{"compound": "ferroelectric orthorhombic HfO₂", "system": "Mg_Hf–Ta_Hf pair, spin-1/2 center with charge -2 and roughly C1 symmetry", "method": "DD-PBE0 on HSE06 geometries", "remark": "the electron may be partly the host's own", "spin population summed over all Hf atoms [electrons]": 0.07, "spin population summed over all Mg atoms [electrons]": 0.00, "spin population summed over all O atoms [electrons]": 0.24, "spin population summed over all Ta atoms [electrons]": 0.70}